Calculated properties

r²SCAN predicts that a (211)-oriented InSc8S4 surface (I4/m, #87) has a workfunction of 2.9 eV. r²SCAN gives a (001)-oriented OsW6NbTa2 surface (P4/mmm, #123) a workfunction of 3.7 eV. r2SCAN+rVV10 gives the (103) surface of SrIr2As2 (I4/mmm) a workfunction of 4.0 eV. r²SCAN predicts that a (010)-oriented RuNiTa2 surface (Cmcm, #63) has a workfunction of 4.4 eV. r2SCAN+rVV10 predicts that a (001)-oriented Bi4Ag5S9 surface (I4/mmm, #139) has a workfunction of 4.6 eV. r²SCAN predicts that the (110) surface of Co3Ir3Al2 (P4/mmm) has a workfunction of 5.0 eV. r²SCAN predicts that a (0001)-oriented Pd3Y5 surface (P6_3/mcm, #193) has a workfunction of 2.9 eV. r²SCAN gives a (11-21)-oriented Pb4AuPt3 surface (P-3m1, #164) a workfunction of 4.3 eV. GGA-PBEsol gives the (0001) surface of La3Ge2 (R-3) a workfunction of 2.7 eV. r²SCAN gives the (010) surface of Ta2Mo16H3Te24 (P-1) a workfunction of 5.0 eV. r²SCAN predicts that a (210)-oriented Pb6PdY2 surface (Fm-3m, #225) has a workfunction of 3.9 eV. r²SCAN gives a (10-11)-oriented MoNaN2 surface (P6_3/mmc, #194) a workfunction of 2.8 eV.